PET-MAD-S 1.6 (machine-learned potential) gives C8Si3Sn [No. 156] an elastic stiffness coefficient c11 of 488.8 GPa, an elastic stiffness coefficient c12 of 126.5 GPa, an elastic stiffness coefficient c13 of 10.79 GPa, an elastic stiffness coefficient c33 of 254.7 GPa and an elastic stiffness coefficient c44 of -27.86 GPa.
SevenNet-0 (machine-learned potential) gives V2Rh [I4/mmm] an elastic stiffness coefficient c11 of 254.6 GPa, an elastic stiffness coefficient c12 of 217.0 GPa, an elastic stiffness coefficient c13 of 178.4 GPa, an elastic stiffness coefficient c33 of 289.5 GPa and an elastic stiffness coefficient c44 of -7.08 GPa.
MEAM (force field) gives Ni5FeCo4 [P4/mmm] (remark: doubtful: the cell is unstable against strain in DFT) an elastic stiffness coefficient c11 of 104.1 GPa, an elastic stiffness coefficient c12 of 254.2 GPa, an elastic stiffness coefficient c13 of 169.1 GPa, an elastic stiffness coefficient c33 of 275.5 GPa and an elastic stiffness coefficient c44 of 108.2 GPa.
MACE-MPA-0 (machine-learned potential) gives LaLuO3 [P3m1] an elastic stiffness coefficient c11 of 169.3 GPa, an elastic stiffness coefficient c12 of 150.2 GPa, an elastic stiffness coefficient c13 of 74.81 GPa, an elastic stiffness coefficient c33 of 147.2 GPa and an elastic stiffness coefficient c44 of 49.57 GPa.
PET-OMat-S (machine-learned potential) predicts that LiPt3Sn4Sr2 [No. 115] has an elastic stiffness coefficient c11 of 100.7 GPa, an elastic stiffness coefficient c12 of 42.71 GPa, an elastic stiffness coefficient c13 of 66.47 GPa, an elastic stiffness coefficient c33 of 91.58 GPa and an elastic stiffness coefficient c44 of -16.35 GPa.
MACE-MPA-0 (machine-learned potential) gives CrO4Sc [No. 141] (started as I41/amd) an elastic stiffness coefficient c11 of 102.4 GPa, an elastic stiffness coefficient c12 of 181.2 GPa, an elastic stiffness coefficient c13 of 98.26 GPa, an elastic stiffness coefficient c33 of 281.7 GPa and an elastic stiffness coefficient c44 of 6.22 GPa.
MACE-MPA-0 (machine-learned potential) predicts that As3Cd2Ge2K [No. 166] has an elastic stiffness coefficient c11 of 34.89 GPa, an elastic stiffness coefficient c12 of 43.02 GPa, an elastic stiffness coefficient c13 of 26.53 GPa, an elastic stiffness coefficient c33 of 34.08 GPa and an elastic stiffness coefficient c44 of 6.12 GPa.
SevenNet-l3i5 (machine-learned potential) gives CaPtN [P42/mmc] (on the lattice of BaPtN) an elastic stiffness coefficient c11 of -49.96 GPa, an elastic stiffness coefficient c12 of 307.3 GPa, an elastic stiffness coefficient c13 of 9.80 GPa, an elastic stiffness coefficient c33 of 44.05 GPa and an elastic stiffness coefficient c44 of 7.82 GPa.
DFT (PBEsol) gives Mo3Ru5 [No. 123] (remark: doubtful: the cell is unstable against strain in DFT) an elastic stiffness coefficient c11 of 256.4 GPa, an elastic stiffness coefficient c12 of 392.8 GPa, an elastic stiffness coefficient c13 of 225.6 GPa, an elastic stiffness coefficient c33 of 338.9 GPa and an elastic stiffness coefficient c44 of 107.4 GPa.
PET-MAD-S 1.6 (machine-learned potential) gives Au4CaSb2 [No. 166] an elastic stiffness coefficient c11 of 112.0 GPa, an elastic stiffness coefficient c12 of 100.8 GPa, an elastic stiffness coefficient c13 of 48.65 GPa, an elastic stiffness coefficient c33 of 74.56 GPa and an elastic stiffness coefficient c44 of 6.41 GPa.
SevenNet-0 (machine-learned potential) predicts that HgPb3Se2Te2 [No. 166] has an elastic stiffness coefficient c11 of -340.2 GPa, an elastic stiffness coefficient c12 of 421.5 GPa, an elastic stiffness coefficient c13 of 33.18 GPa, an elastic stiffness coefficient c33 of 58.93 GPa and an elastic stiffness coefficient c44 of -398.4 GPa.
DFT (PBEsol) predicts that AgBaZn6 [No. 123] (remark: doubtful: the cell is unstable against strain in DFT) has an elastic stiffness coefficient c11 of 93.89 GPa, an elastic stiffness coefficient c12 of 23.47 GPa, an elastic stiffness coefficient c13 of 51.62 GPa, an elastic stiffness coefficient c33 of 76.25 GPa and an elastic stiffness coefficient c44 of -34.74 GPa.
DFT (PBEsol) predicts that Al6GaP8Sc [No. 156] (remark: doubtful: the cell is unstable against strain in DFT) has an elastic stiffness coefficient c11 of 138.9 GPa, an elastic stiffness coefficient c12 of 57.53 GPa, an elastic stiffness coefficient c13 of 48.06 GPa, an elastic stiffness coefficient c33 of 161.9 GPa and an elastic stiffness coefficient c44 of -30.63 GPa.
DFT (PBEsol) predicts that Li5OP [No. 123] (remark: doubtful: the cell is unstable against strain in DFT) has an elastic stiffness coefficient c11 of 125.9 GPa, an elastic stiffness coefficient c12 of 17.75 GPa, an elastic stiffness coefficient c13 of 26.28 GPa, an elastic stiffness coefficient c33 of 100.9 GPa and an elastic stiffness coefficient c44 of -13.69 GPa.
PET-OMat-S (machine-learned potential) gives AuHfMnRh [No. 216] (on the lattice of HfMnIrRh) an elastic stiffness coefficient c11 of 167.5 GPa, an elastic stiffness coefficient c12 of 203.0 GPa and an elastic stiffness coefficient c44 of 65.87 GPa.
PET-OMat-S+D3(BJ) (machine-learned potential) predicts that AsCu2GaSe4 [No. 82] has an elastic stiffness coefficient c11 of 72.40 GPa, an elastic stiffness coefficient c12 of 60.14 GPa, an elastic stiffness coefficient c13 of 58.93 GPa, an elastic stiffness coefficient c33 of 81.15 GPa and an elastic stiffness coefficient c44 of -33.47 GPa.
MACE-MPA-0 (machine-learned potential) predicts that BAl6N6Sb [R3m] has an elastic stiffness coefficient c11 of 145.9 GPa, an elastic stiffness coefficient c12 of 229.9 GPa, an elastic stiffness coefficient c13 of 73.19 GPa, an elastic stiffness coefficient c33 of 230.2 GPa and an elastic stiffness coefficient c44 of 25.56 GPa.
PET-OMat-S (machine-learned potential) predicts that Al3AsN2P2 [No. 156] has an elastic stiffness coefficient c11 of 158.1 GPa, an elastic stiffness coefficient c12 of 61.85 GPa, an elastic stiffness coefficient c13 of 25.93 GPa, an elastic stiffness coefficient c33 of 54.59 GPa and an elastic stiffness coefficient c44 of -9.75 GPa.
MACE-MPA-0 (machine-learned potential) gives Al2In2P5Sb [No. 119] an elastic stiffness coefficient c11 of 112.1 GPa, an elastic stiffness coefficient c12 of 37.39 GPa, an elastic stiffness coefficient c13 of 58.49 GPa, an elastic stiffness coefficient c33 of 95.29 GPa and an elastic stiffness coefficient c44 of -75.06 GPa.
MACE-MPA-0 (machine-learned potential) gives Al4Co5 [No. 139] (on the lattice of Fe4Co5) an elastic stiffness coefficient c11 of 63.49 GPa, an elastic stiffness coefficient c12 of 320.6 GPa, an elastic stiffness coefficient c13 of 160.0 GPa, an elastic stiffness coefficient c33 of 272.1 GPa and an elastic stiffness coefficient c44 of 140.2 GPa.
PET-OMat-S (machine-learned potential) predicts that AlIn2Se4 [No. 82] has an elastic stiffness coefficient c11 of 37.00 GPa, an elastic stiffness coefficient c12 of 20.45 GPa, an elastic stiffness coefficient c13 of 20.22 GPa, an elastic stiffness coefficient c33 of 26.83 GPa and an elastic stiffness coefficient c44 of 16.24 GPa.
DFT (r2SCAN) gives AuCd4 [No. 87] (remark: doubtful: the cell is unstable against strain in DFT) an elastic stiffness coefficient c11 of 81.49 GPa, an elastic stiffness coefficient c12 of 66.23 GPa, an elastic stiffness coefficient c13 of 66.02 GPa, an elastic stiffness coefficient c33 of 83.99 GPa and an elastic stiffness coefficient c44 of -12.46 GPa.
PET-MAD-S 1.6+D3(BJ) (machine-learned potential) predicts that Br2ILi [No. 194] has an elastic stiffness coefficient c11 of 24.77 GPa, an elastic stiffness coefficient c12 of 8.09 GPa, an elastic stiffness coefficient c13 of 10.97 GPa, an elastic stiffness coefficient c33 of 103.5 GPa and an elastic stiffness coefficient c44 of -3.24 GPa.
DFT (PBEsol) gives FeV [No. 123] (remark: doubtful: the cell is unstable against strain in DFT) an elastic stiffness coefficient c11 of 361.5 GPa, an elastic stiffness coefficient c12 of 144.8 GPa, an elastic stiffness coefficient c13 of 172.6 GPa, an elastic stiffness coefficient c33 of 234.7 GPa and an elastic stiffness coefficient c44 of 51.14 GPa.
DFT (PBEsol) predicts that GeLaN2O2Y [No. 156] (remark: doubtful: the cell is unstable against strain in DFT) has an elastic stiffness coefficient c11 of 152.0 GPa, an elastic stiffness coefficient c12 of 77.48 GPa, an elastic stiffness coefficient c13 of 76.44 GPa, an elastic stiffness coefficient c33 of 225.7 GPa and an elastic stiffness coefficient c44 of -7.41 GPa.
DFT (PBEsol) gives BrO4Sc3 [No. 123] (remark: doubtful: the cell is unstable against strain in DFT) an elastic stiffness coefficient c11 of 227.1 GPa, an elastic stiffness coefficient c12 of 92.48 GPa, an elastic stiffness coefficient c13 of 19.75 GPa, an elastic stiffness coefficient c33 of 107.9 GPa and an elastic stiffness coefficient c44 of -16.39 GPa.
DFT-LDA gives CaGeAs2 [I-42d] (at 0.5 GPa) an elastic stiffness coefficient c11 of 120.3 GPa, an elastic stiffness coefficient c12 of 53.75 GPa, an elastic stiffness coefficient c13 of 36.27 GPa, an elastic stiffness coefficient c33 of 38.37 GPa and an elastic stiffness coefficient c44 of 6.33 GPa.
PET-OMat-S (machine-learned potential) predicts that Br2Cl2RbY [No. 160] has an elastic stiffness coefficient c11 of 14.76 GPa, an elastic stiffness coefficient c12 of 41.60 GPa, an elastic stiffness coefficient c13 of 14.63 GPa, an elastic stiffness coefficient c33 of 26.35 GPa and an elastic stiffness coefficient c44 of 11.60 GPa.
PET-OMat-S+D3(BJ) (machine-learned potential) gives Br2HK [No. 166] an elastic stiffness coefficient c11 of 11.39 GPa, an elastic stiffness coefficient c12 of 9.09 GPa, an elastic stiffness coefficient c13 of 10.40 GPa, an elastic stiffness coefficient c33 of 22.26 GPa and an elastic stiffness coefficient c44 of 0.15 GPa.
MACE-MPA-0 (machine-learned potential) gives ILa2O4Yb [No. 123] an elastic stiffness coefficient c11 of 120.4 GPa, an elastic stiffness coefficient c12 of 36.76 GPa, an elastic stiffness coefficient c13 of 44.41 GPa, an elastic stiffness coefficient c33 of 106.9 GPa and an elastic stiffness coefficient c44 of 13.66 GPa.
DFT (PBEsol) predicts that AgBGe4N4 [No. 215] (remark: doubtful: the cell is unstable against strain in DFT) has an elastic stiffness coefficient c11 of 32.92 GPa, an elastic stiffness coefficient c12 of 33.82 GPa and an elastic stiffness coefficient c44 of -68.85 GPa.
DFT (PBEsol) predicts that CaIn2Pt4Sn [No. 166] (on the lattice of CaAu4In2Sn) has an elastic stiffness coefficient c11 of 87.36 GPa, an elastic stiffness coefficient c12 of 72.51 GPa, an elastic stiffness coefficient c13 of 36.93 GPa, an elastic stiffness coefficient c33 of -1.95 GPa and an elastic stiffness coefficient c44 of -0.14 GPa.